Calculated properties

According to r²SCAN, the (102) surface of Y2PdCuAl4 intermetallic [Amm2] (top layer Y, then Al and CuAl) has a work function of 3.50 eV.
At the r²SCAN level, the (0001) surface of copper silicide (Cu5Si) [P-62m] (top layer Cu2Si, then 3 Cu and, on the other side, top layer 3 Cu, then Cu2Si) shows a mean surface energy of 1.41 J/m² and a mean tensile surface stress averaged over directions of 3.1 N/m.
At the r2SCAN on a learned potential's paths level, migration of the O vacancy in orthorhombic perovskite YGaO3 (ion charge: -2, path: the easiest that leads in all three directions) shows a migration barrier in all three directions of 0.64 eV.
At the r2SCAN+rVV10 level, tantalum nickel sulfide (Ta2NiS6) [C2/m] shows a states at Fermi level with spin-orbit coupling of 0.13 per eV per atom and a cohesive energy with spin-orbit coupling of 5.30 eV/atom.